Calculated properties

Formula; Space group; System; Method; Result
CuMgBeAlS₄; Pc; point defect Ni_{Cu}; the study of a defect (r2SCAN, along one configuration coordinate); "room-temperature width of the acceptor's emission band 0.32 eV; defect's Huang-Rhys factor 6.7"
ZnGa₂SiAs₄; P4̄2m; -; r2SCAN+rVV10; "density 5.06 g/cm³; energy above competing phases 23 meV/atom; cohesive energy 3.43 eV/atom"